DFT results

Within DFT (r2SCAN), the (11-20) surface plane of trigonal InCdRbCl6 (P312, trigonal) (thickness t = 13.3 Å) is found to have a mean NN distance of 2.579 Å, a height difference between the highest and lowest nuclei in the film of 12.70 Å and a minimum interatomic distance of 2.358 Å.

The (100) surface plane of tetragonal ordered Cd0.6Zn0.4Te (I-4m2, tetragonal) (thickness t = 6.7 Å) was studied in hybrid DFT (HSE06), where its mean NN distance equals 2.703 Å, its height difference between the highest and lowest nuclei in the film equals 4.980 Å and its minimum interatomic distance equals 2.619 Å.

Within PET-OMat-S (machine-learned potential), tetragonal CdPb4S5 (I4, tetragonal) is found to have a V/N of 26.0 Å3/atom.

Within HSEsol, the (100) surface plane of distorted perovskite HfCaS3 (thickness t = 3.5 Å) is found to have an ionization potential of 5.78 eV.

Within DFT (r2SCAN), the (100) surface of FePd2Ni5 (I4/mmm) (3.6 Å film) is found to have a work function Φ of 4.86 eV.

Within DFT-PBEsol, neutral interstitial Zn (Zn_{i}) in monoclinic Zn10AuPt4 (C2/m, monoclinic) (45 atoms/cell) is found to have an average DOS within approximately ±0.4 eV of the Fermi level of 0.331 states/eV per atom.

Within PET-OMat-S (machine-learned potential), orthorhombic PdNiCo6Fe6 (Amm2, orthorhombic) is found to have a V/N of 11.7 Å3/atom.

A neutral Ga vacancy (site 4 of 4) in Sc2ZrGa9 (P4/mmm) (24-atom cell) was studied in DFT (r2SCAN), where its mean radial shift ⟨Δr⟩ of the defect's first neighbours (negative if inward) equals -0.039 Å and its maximum displacement of a host atom from its unrelaxed position equals 0.191 Å.